Calculated properties

At the ωB97M-V//ωB97X-D3(BJ) level, O loss from MoOF2⁺ to give MoF2⁺ in the gas phase (remark: not checked against measurements; unsure, as CCSD(T) disagrees) shows a dissociation energy at 0 K of 5.70 eV.
According to ωB97M-V//ωB97X-D3(BJ), gas-phase fragmentation of the NbOBr2⁻ anion to O⁻ and neutral NbBr2 (remark: not checked against measurements) has a dissociation energy at 0 K of 8.11 eV.
According to ωB97M-V//ωB97X-D3(BJ), the gas-phase dissociation GaCl2I⁺ → GaClI⁺ + Cl (remark: not checked against measurements) has a dissociation energy at 0 K of 1.96 eV.
At the ωB97M-V//ωB97X-D3(BJ) level, the gas-phase unimolecular decomposition of the Ru(OH)4 cation to the Ru(OH)3 cation and neutral OH (remark: not checked against measurements) shows a dissociation energy at 0 K of 2.57 eV.
At the ωB97M-V//ωB97X-D3(BJ) level, F loss from CF2Br⁺ to give CFBr⁺ in the gas phase (remark: not checked against measurements) shows a dissociation energy at 0 K of 5.57 eV.
At the ωB97M-V//ωB97X-D3(BJ) level, Cl loss from CrCl3⁺ to give CrCl2⁺ in the gas phase (remark: not checked against measurements; unsure, as CCSD(T) disagrees) shows a dissociation energy at 0 K of 2.19 eV.
According to ωB97M-V//ωB97X-D3(BJ), gas-phase fragmentation of the NbBr2⁻ anion to Br⁻ and neutral NbBr (remark: not checked against measurements; a ground state's spin is unsure) has a dissociation energy at 0 K of 2.66 eV.
According to ωB97M-V//ωB97X-D3(BJ), the gas-phase dissociation HfCl2(NEt2)⁺ (rearranged) → HfCl(NEt2)⁺ (rearranged) + Cl (remark: not checked against measurements) has a dissociation energy at 0 K of 5.01 eV.
At the ωB97M-V//ωB97X-D3(BJ) level, Cl loss from PdOCl⁺ to give PdO⁺ in the gas phase (remark: not checked against measurements; spin-contaminated) shows a dissociation energy at 0 K of 1.15 eV.
According to ωB97M-V//ωB97X-D3(BJ), anion dissociation (SiH2(OSiH3)⁻ → SiH(OSiH3)⁻ + H, gas phase) (remark: not checked against measurements) has a dissociation energy at 0 K of 3.26 eV.
According to ωB97M-V//ωB97X-D3(BJ), formation of the O⁺ fragment ion from gaseous TaOI⁺ by neutral loss of TaI (remark: not checked against measurements; a ground state's spin is unsure) has a dissociation energy at 0 K of 14.29 eV.
According to ωB97M-V//ωB97X-D3(BJ), anion dissociation (CoHF2⁻ → CoF2⁻ + H, gas phase) (remark: not checked against measurements) has a dissociation energy at 0 K of 2.24 eV.
According to ωB97M-V//ωB97X-D3(BJ), the reaction Ir(C2H4)2⁺(g) → Ir(C2H4)(g) + C2H4⁺(g) (remark: not checked against measurements; a ground state's spin is unsure; the ion may have a lower form) has a dissociation energy at 0 K of 4.88 eV.
According to ωB97M-V//ωB97X-D3(BJ), the gas-phase dissociation GaH(OMe)2⁺ (rearranged) → GaH(OMe) + OCH3⁺ (rearranged) (remark: not checked against measurements) has a dissociation energy at 0 K of 2.16 eV.
At the ωB97M-V//ωB97X-D3(BJ) level, the gas-phase dissociation IrMe2⁺ → IrMe⁺ + CH3 (remark: not checked against measurements) shows a dissociation energy at 0 K of 3.00 eV.
At the ωB97M-V//ωB97X-D3(BJ) level, the gas-phase dissociation GeF3⁻ → GeF2 + F⁻ (remark: not checked against measurements) shows a dissociation energy at 0 K of 3.24 eV.
At the ωB97M-V//ωB97X-D3(BJ) level, gas-phase decomposition of the ReO2(NH2)⁻ anion to NH2⁻ and neutral ReO2 (remark: not checked against measurements) shows a dissociation energy at 0 K of 5.67 eV.
At the ωB97M-V//ωB97X-D3(BJ) level, the gas-phase dissociation AlMe(OEt)⁺ → Al(OEt)⁺ + CH3 (remark: not checked against measurements) shows a dissociation energy at 0 K of 3.80 eV.
According to ωB97M-V//ωB97X-D3(BJ), the gas-phase dissociation BCl2(acac)⁺ → BCl(acac)⁺ + Cl (acac: acetylacetonato) (remark: not checked against measurements) has a dissociation energy at 0 K of 0.22 eV.
According to ωB97M-V//ωB97X-D3(BJ), the gas-phase dissociation MoMe(CO)2⁻ → Mo(CO)2⁻ + CH3 (remark: not checked against measurements; unsure, as CCSD(T) disagrees; a ground state's spin is unsure) has a dissociation energy at 0 K of 3.02 eV.
At the ωB97M-V//ωB97X-D3(BJ) level, the gas-phase dissociation MoMe(CO)⁺ → Mo(CO)⁺ + CH3 (remark: not checked against measurements) shows a dissociation energy at 0 K of 2.05 eV.
According to ωB97M-V//ωB97X-D3(BJ), gas-phase decomposition of the Ti(SH)3⁻ anion to SH⁻ and neutral Ti(SH)2 (remark: not checked against measurements) has a dissociation energy at 0 K of 2.97 eV.
According to ωB97M-V//ωB97X-D3(BJ), the gas-phase dissociation Nb(NtBu)(NEt2)2⁻ → Nb(NEt2)2⁻ + NtBu (remark: not checked against measurements; the double hybrid and the other functionals disagree) has a dissociation energy at 0 K of 5.52 eV.
According to ωB97M-V//ωB97X-D3(BJ), the gas-phase dissociation ZnEt(NEtMe)⁻ → ZnEt + NEtMe⁻ (remark: not checked against measurements; the ion is at best metastable) has a dissociation energy at 0 K of 2.02 eV.